formula, space group, system, method, remark, approx. Co share of PDOS(EF) [%], approx. Si share of PDOS(EF) [%], approx. C share of PDOS(EF) [%]
CoSi2, Fm-3m, "randomly placed interstitial C atoms, 12.1 per 100 lattice sites, begun on the site that a DFT search chose, begun with parallel moments", PBEsol, the interstitials may not be on their most stable site; many defects may have changed form on relaxing; some light atoms bonded to each other; not fully relaxed, 71, 20, 8